* GeSi7C8 (P3m1): HSE06@PBE computed electronic band gap 2.8 eV